DFT results

- LaCrTeO6 (P-31c): r²SCAN+U hole mass (in the ab plane) 7.5 m_e, hole mass (along c) 21 m_e
- VFe2Rh (P4/mmm, no. 123): HSE06 calculated band gap 0.00 eV
- Ge2Te2S (Cmc21): r²SCAN+rVV10 interband ε2 (0.5 eV) 76, interband ε2 (0.75 eV) 36, interband ε2 (1 eV) 27, interband ε2 (1.25 eV) 15, interband ε2 (1.5 eV) 10, interband ε2 (2 eV) 15
- Ba2Cu5Si4 (C2/m, no. 12): r2SCAN interband ε2 (3 eV) 10, interband ε2 (5 eV) 7.4
- Y2SeBr2 (R-3m, no. 166): r²SCAN+rVV10 wavelength (dip in reflectance) 560 nm, reflectance (dip in reflectance) 32 %
- Cs2N2Br (C2/m, no. 12): r²SCAN+rVV10 mean Bader charge (Cs) 0.81 e, mean Bader charge (N) -0.39 e, mean Bader charge (Br) -0.84 e
- Ca6ZrS8 (Fm-3m): r2SCAN elastic constant (C11) 117 GPa, elastic constant (C12) 23.4 GPa, elastic constant (C44) 32.2 GPa
- La6In5Ge (Cmmm, no. 65): r2SCAN electrons per atom (filled shells, In 5p) 1.9, band centre from the Fermi level (filled shells, In 5p) -1.51 eV, electrons per atom (filled shells, Ge 4s) 1.4, band centre from the Fermi level (filled shells, Ge 4s) -8.04 eV, electrons per atom (filled shells, Ge 4p) 2.8, band centre from the Fermi level (filled shells, Ge 4p) -1.82 eV
- LiAg3Mn2O6 (C2/m): r²SCAN+U electrons per atom (filled shells, Ag 4d) 9.7, band centre from the valence band top (filled shells, Ag 4d) -3.32 eV, electrons per atom (filled shells, Mn 3d) 4.8, band centre from the valence band top (filled shells, Mn 3d) -4.20 eV, electrons per atom (filled shells, O 2p) 5.0, band centre from the valence band top (filled shells, O 2p) -3.32 eV
- Nb3Si2 (P4/mbm, no. 127): r2SCAN plasma frequency 4.01 eV, rms Fermi velocity 3.78 ×10⁵ m/s, resistivity times mean free path 13.1 ×10⁻¹⁶ Ω m², lowest plasma frequency 3.02 eV, highest plasma frequency 4.42 eV, resistivity times mean free path along best axis 11.5 ×10⁻¹⁶ Ω m²
- Tl4BiPa3O12 (Im-3m, no. 229): r2SCAN mean electron mass 0.73 m_e
- tau-Sc2Ni21B6: r2SCAN states at the Fermi level 0.51 per eV per atom